Simulation summary

Formula  Space group  Case  Theory  Remark  Ionization potential [eV]
tetragonal Mg$_{2}$HgZn$_{2}$Se$_{5}$  I$\bar{4}$m2, tetragonal  (001)-oriented surface, top layer a half-occupied layer of Hg, then Se, from the bulk band edges  HSE06 hybrid DFT  -  5.85
C16H10AgClN2O4  Pc  (10-2) surface, ending in 2 O over AgHCl, from the bulk band edges  r2SCAN+rVV10  -  7.04
Ag2CdSiSe2S2  C2  (110) surface, ending in half a plane of Cd over Se, from the bulk band edges  r2SCAN meta-GGA  -  5.51
monoclinic Y$_{4}$N$_{2}$Te$_{2}$Se  C2/m, monoclinic  (001)-oriented surface, top layer Te, then Y, from the bulk band edges  HSE06 hybrid DFT  -  5.71
thenardite-type Cd$_{2}$SiO$_{4}$  -  (010)-oriented surface, top layer 2 O, then Cd, from the bulk band edges  HSE06 hybrid DFT  -  8.37
monoclinic BaP$_{2}$  P2$_{1}$/c, monoclinic  (10$\bar{1}$)-oriented surface, top layer Ba, then Ba and P, from the bulk band edges  HSE06 hybrid DFT  -  3.36
triclinic TmWO$_{4}$Cl  P$\bar{1}$, triclinic  (010)-oriented surface, top layer Cl, then O, from the bulk band edges  r2SCAN meta-GGA  4f levels left out  8.45
β-Sr$_{2}$VO$_{4}$  -  (100)-oriented surface, top layer O, then SrO, V, O, O, V, SrO, O, O, Sr, SrO, SrO, VO, O, O, VO, SrO, SrO, Sr, O and O, from the bulk band edges  r2SCAN+U  The ionisation energy lies outside the usual range, so it may be wrong  3.06
rhombohedral Y$_{3}$ZrO$_{6}$  R$\bar{3}$, rhombohedral  (21$\bar{3}$4)-oriented surface, top layer Y, then YO$_{2}$, Y and Zr$_{2}$O$_{8}$, from the bulk band edges  HSE06 hybrid DFT  -  3.07
tetragonal In$_{2}$AlP$_{3}$  I$\bar{4}$m2, tetragonal  (116)-oriented surface, top layer In$_{2}$AlP$_{3}$, then In$_{2}$AlP$_{3}$, from the bulk band edges  HSE06 hybrid DFT  -  5.71
cubic MgCd$_{7}$Te$_{8}$  F$\bar{4}$3m, cubic  (210)-oriented surface, top layer a half-occupied layer of Te, then MgCd$_{3}$, from the bulk band edges  HSE06 hybrid DFT  -  6.23
BaSrCu2O4  Amm2  (100) surface, ending in SrCuO2 over BaCuO2, from the bulk band edges  HSE06 hybrid DFT  -  4.73
orthorhombic Ba$_{4}$PtTi$_{2}$O$_{10}$  Cmce, orthorhombic  (001)-oriented surface, top layer a half-occupied layer of O, then TiO$_{2}$, from the bulk band edges  HSE06 hybrid DFT  -  6.18
monoclinic ScGa$_{7}$N$_{8}$  Cm, monoclinic  (001)-oriented surface, top layer ScGaN$_{2}$, then Ga$_{2}$N$_{2}$, from the bulk band edges  r2SCAN meta-GGA  -  4.41
RbK2PdF5 (rubidium potassium palladium fluoride)  No. 127  (101) face, terminated by F (out of RbPdF), with F, K, K and F beneath, from the bulk band edges  HSE06 hybrid DFT  -  7.64
monoclinic Ca$_{2}$W$_{3}$O$_{8}$  Cm, monoclinic  (22$\bar{3}$)-oriented surface, top layer Ca$_{2}$WO$_{4}$ (out of Ca$_{2}$W$_{3}$O$_{8}$), then Ca$_{2}$W$_{3}$O$_{8}$, from the bulk band edges  HSE06 hybrid DFT  -  4.12